Formula & Case & Theory & Remark & Result \\
\hline
amorphous SiO$_{2}$ surface bearing 4.1 OH groups per nm² & reaction O-H* + MoO2Cl2 → O-MoO2Cl* + HCl at a full inhibitor layer of butylphosphonic acid (bound by BuPO3H2 + OH* → PC4H10O3* + H2O; 3.4 per nm²), cell footprint 1.45 nm² & r2SCAN+rVV10 & an unconfirmed saddle; one patch of a glass that a learned potential made; the slab has a lower form & r‡(H–Cl) for the reacting atoms 1.41 angstrom; r‡(Mo–O) for the reacting atoms 2.24 angstrom; r‡(O–H) for the reacting atoms 1.48 angstrom; r‡(Mo–Cl) for the reacting atoms 2.63 angstrom \\
amorphous TiO$_{2}$ surface bearing 4.1 OH groups per nm² & reaction O-H* + HfCl4 → O-HfCl3* + HCl at a full inhibitor layer of pyridine (bound by pyridine + H* → C5H6N*; 1.4 per nm²), less one molecule per cell,, cell footprint 1.46 nm² & r2SCAN+rVV10 & one patch of a glass that a learned potential made & r‡(H–Cl) for the reacting atoms 1.40 angstrom; r‡(Hf–O) for the reacting atoms 2.06 angstrom; r‡(O–H) for the reacting atoms 1.43 angstrom; r‡(Hf–Cl) for the reacting atoms 3.05 angstrom \\
amorphous Al2O3 with 7.2 OH per nm² & reaction O-H* + MoCl5 → O-MoCl4* + HCl at a full inhibitor layer of trichloro(propyl)silane (bound by Si(nPr)Cl3 + H* → SiC3H7Cl2* + HCl; 2.7 per nm²), 1.11 nm² cell & r2SCAN+rVV10 & one patch of a glass that a learned potential made; the slab has a lower form & r‡(H–Cl) for the reacting atoms 1.44 angstrom; r‡(Mo–O) for the reacting atoms 1.83 angstrom; r‡(O–H) for the reacting atoms 1.35 angstrom; r‡(Mo–Cl) for the reacting atoms 2.70 angstrom \\